Within r²SCAN+rVV10, Br$_{4}$ClNa$_{5}$ (space group Immm) is found to have a nearest neighbours (Na–Cl) of 2.83 Å and a nearest neighbours (Na–Br) of 2.90 Å.

La2Be2O5 (space group C2/c) was studied in DFT (r2SCAN), where its mean Bader charge (La) equals 2.14 e, its mean Bader charge (Be) equals 1.75 e and its mean Bader charge (O) equals -1.56 e.

Within DFT (r2SCAN), Hg3O2F2 (space group P21/c) is found to have a volume of 16.2 Å³ per atom.

Within DFT (r2SCAN), CsCrP2S7 (space group C2) is found to have a mean spins with what they induce (Cr) of 3 μB.